{"formula": "CO adsorbed on Ir(111) already carrying 9.7 O adatoms per square nanometre", "case": "1.03 nm² of surface per periodic cell", "xc": "rev-vdW-DF2", "remark": "the layer rearranges into a higher form than its reference, and a lower one may exist; the search may have missed a lower arrangement of the layer", "shortest C-Ir distance (adsorbate C, surface Ir) [angstrom]": 1.86, "length of the C–O bond in the adsorbed state [angstrom]": 1.15}